Simulation summary

With DFT (LDA), we obtain for the (110) surface of TiIrCoSi (space group F-43m) (10.4 Å film) (remark: not the ground state; doubtful: it includes the strain energy of another functional's geometry) an E_surf of 1.86 J/m^2.
With DFT-HSE06, we obtain for HfTi2V2N5(110) surface (space group I4/mmm) (slab thickness = 6.3 Å) (remark: doubtful: it includes the strain energy of another functional's geometry) an E_surf of 1.21 J/m^2.
Calculations on the (11-20) surface of LiNbO3-type MgTiO3 (space group R3c) (10.1 Å film) with r²SCAN+D3(BJ) yield an E_surf of 1.81 J/m^2.
Calculations on SbTeSe(100) surface (space group C2/m) (slab thickness = 18.8 Å) with MS2 (remark: doubtful: it includes the strain energy of another functional's geometry) yield an E_surf of 0.23 J/m^2.
With DFT-PBEsol, we obtain for Mg4YPt5(101) surface (space group P4/mmm) (slab thickness = 9.8 Å) an E_surf of 1.69 J/m^2.
Calculations on the (100) surface of TaNb2Mo3 (space group Pmma) (9.1 Å film) with DFT (LDA) (remark: doubtful: it includes the strain energy of another functional's geometry) yield an E_surf of 2.96 J/m^2.
With SevenNet-l3i5 (machine-learned potential), we obtain for ThCu2P2(11-20) surface (space group P-3m1) (slab thickness = 4.0 Å) an E_surf of 0.86 J/m^2.
Calculations on the (11-20) surface of Mg2CdZn2Se5 (space group R3m) (8.2 Å film) with DFT-r2SCAN yield an E_surf of 0.42 J/m^2.
Calculations on Ba3O(110) surface (space group Cmme) (slab thickness = 6.0 Å) with DFT-r2SCAN yield an E_surf of 0.35 J/m^2.
With DFT-HSE06, we obtain for HfVO4(001) surface (space group P21/c) (slab thickness = 14.6 Å) (remark: doubtful: it includes the strain energy of another functional's geometry) an E_surf of 1.02 J/m^2.
With DFT-r2SCAN, we obtain for Ti5Co7(10-10) surface (space group P-3m1) (slab thickness = 4.1 Å) (remark: doubtful) an E_surf of 2.49 J/m^2.
Calculations on cobalt digermanide(101) surface (space group I4/mcm) (slab thickness = 9.4 Å) with DFT-PBEsol yield an E_surf of 1.22 J/m^2.
With r²SCAN+SOC, we obtain for Ti2W2C3(001) surface (space group C2/m) (slab thickness = 15.4 Å) (remark: doubtful: it includes the strain energy of another functional's geometry) an E_surf of 2.74 J/m^2.
With vdW-DF3-opt2, we obtain for RbLiBr2(100) surface (space group Immm) (slab thickness = 4.3 Å) (remark: doubtful: it includes the strain energy of another functional's geometry) an E_surf of 0.24 J/m^2.
Calculations on InGa2As2Sb(100) surface (space group I-4m2) (slab thickness = 10.5 Å) with DFT-HSE06 (remark: doubtful: it includes the strain energy of another functional's geometry) yield an E_surf of 0.55 J/m^2.
With DFT-r2SCAN, we obtain for InSn3(11-20) surface (space group P-6m2) (slab thickness = 9.9 Å) (remark: doubtful: it includes the strain energy of another functional's geometry) an E_surf of 0.33 J/m^2.